Mg$_4$PtAu$_3$Ga$_2$ [C2, monoclinic] by r2SCAN meta-GGA -> formation energy per atom -0.54 eV/atom
InP (indium phosphide) [P4$_2$/mnm, tetragonal] by r2SCAN+D3(BJ)-ATM -> ω$_{max}$(Γ) of the simulation cell 352.9 cm⁻¹